Simulation summary

r2SCAN meta-GGA run on α-quartz silicon(IV) oxide, pair made of sulfur incorporated on the oxygen sublattice and gallium incorporated on the silicon sublattice (S(O)–Ga(Si)), charge +1, atom: O with 1 S at 1.65 Å and 1 Si at 1.70 Å, 1.6 Å from the defect finished: ground-state Bader charge of O = -1.33 e, O Bader charge variation ΔQ with respect to the perfect lattice = 0.30 e